Calculations on the polar Pca2₁ phase of HfO$_2$ with 6.25 cat.% Mn and compensating vacancies on 3.12% of O sites (stress-free, one quasi-random Hf30Mn2O62 cell, single domain, axis 1 the long one and 3 along the polarization as counted from fluorite) with r²SCAN (remark: not checked against measurements) yield a stress-form piezoelectric constant (e33) of -1.05 C/m2, a stress-form piezoelectric constant (e31) of -1.59 C/m2, a stress-form piezoelectric constant (e32) of -1.38 C/m2, a stress-form piezoelectric constant (e15) of -0.25 C/m2 and a stress-form piezoelectric constant (e24) of 0.51 C/m2.
With RPBE//PBE0-D3(BJ), we obtain for the gas-phase reaction SiI3N(C(CH3)(NCH(CH3)2))(CH(CH3)2) → SiI2N(C(CH3)(NCH(CH3)2))(CH(CH3)2) + I a molar enthalpy of reaction at 298 K of 191.2 kJ mol⁻¹.
With r2SCAN+rVV10//rev-vdW-DF2, we obtain for the reaction TiCpCl3* → TiCl3* + (Cp)* on Si-terminated C54-TiSi2(111) precovered with 8.8 Cl per nm² (1.36 nm² cell) (remark: the same calculation in rev-vdW-DF2 missed its lab check on clean surfaces' barriers; the surface itself rearranges; the layer rearranges into a lower form than its reference; counts from the reactant's rearranged layer; the top may be too high, as its layer is in a higher form than the reactant's; the search may have missed a lower arrangement of the layer; may include a further rebuilding of the surface; a lower path may have been missed; only an estimate, as no saddle converged) a forward barrier E$_a$,fwd, referenced to the adsorbed reactant of 4.10 eV.
Calculations on a gain peak (mostly the scissor of NH2 bonded to Al) in the infrared difference spectrum (after less before, reacting groups only, field normal to the surface, 20 cm-1 line width) of the step N-H* + HfCl4 → N-HfCl3* + HCl on AlN(10$\bar{1}$0) with all Al on-top sites singly occupied by NH$_2$ and all N on-top sites by H (0.9 nm² cell) with r2SCAN+rVV10 (remark: noisy force constants; the product may have lower forms) yield a harmonic frequency ω of 1592 1/cm.